Calculated properties

Task: estimate the PBEsol+DMFT result for NbPb2S5Se [P3m1, no. 156].
Answer: maximum dynamically screened moment of a d shell in the paramagnetic state 0.298 μ_B, largest instantaneous d-shell magnetic moment 1.711 μ_B and mass enhancement m*/m 1.202

Task: estimate the OFR2 result for MnFe8Ni3 [Pmmm] (at 10 GPa).
Answer: total magnetic moment per atom 2.18 μ_B/atom

Task: estimate the r2SCAN result for K2TlAs [Amm2, no. 38] (remark: doubtful: the gap is so narrow that the bands may be crossed or inverted).
Answer: calculated minimum direct band gap 0.540 eV

Task: estimate the PBEsol result for LuAl2 [P6/mmm].
Answer: volume 19.1 Å³ per atom

Q: What does vdW-DF3-opt2 give for K5H4Br [R-3m, no. 166] (remark: doubtful)?
A: The harmonic mean of the directional hole effective masses is 1.577 mₑ.

Task: estimate the HSE06 result for Hg3Zn5S6Te2 [P3m1] (+1% uniaxial strain along [0001], other dimensions held).
Answer: calculated band gap 0.54 eV

Q: What does HSE06 give for MnRu5Co6 [Cmmm, no. 65] (remark: doubtful: it includes the strain energy of another functional's geometry)?
A: The formation enthalpy is 0.29 eV atom⁻¹.

Task: estimate the TASK result for Mg7MnO8 [P4/mmm] (+1% uniaxial strain along [110]).
Answer: photon energy at which the absorption coefficient reaches 10 μm⁻¹ 7.077 eV, optical reflectance for 589 nm light 5.870 %, index of refraction at 589 nm 1.639, k at 589 nm 0.000, index of refraction at 193 nm 1.819 and k at 193 nm 0.060

Q: What does MACE-MPA-0 (machine-learned potential) give for Co7Sn [Fm-3m, no. 225] (remark: without LO-TO splitting)?
A: The top zone-centre optical mode is 288 cm⁻¹.

Q: What does MS0 give for Rh3Ni [P6_3/mmc, no. 194] (at p = 8 GPa)?
A: The calculated band gap is 0.00 eV.

Q: What does LDA give for AgCrP2S6 [P2/c, no. 13] (remark: not the ground state)?
A: The total magnetic moment per atom is 0.30 μ_B/atom.

Q: What does HSE06+D3(BJ) give for Zn4SbP3I4 [Cm, no. 8]?
A: The calculated band gap is 0.60 eV.

Q: What does r²SCAN+D3(BJ) give for ScInSe3 [R3m, no. 160] (with the lattice vectors of YInSe3)?
A: The bulk elastic modulus is 21 GPa.

Task: estimate the PBEsol result for TaAg3 [Pm-3m, no. 221].
Answer: DOS near E_F (about ±0.2 eV) 1.790 states/eV per atom and Fermi velocity averaged over the Fermi surface 2.194 10⁵ m/s

Task: estimate the PBEsol result for Ta3Co4Cu [Pmmm, no. 47].
Answer: density 13.56 g/cm³, average distance from each atom to its closest neighbor 2.538 Å, unit-cell edge length a 3.396 Å, b-axis lattice constant 3.864 Å, c lattice constant 7.861 Å and mean first-shell distance ⟨R⟩ for the Co site 2.728 Å

Task: estimate the N12 result for Ta3Ru4Zn [R-3m].
Answer: formation enthalpy -0.40 eV atom⁻¹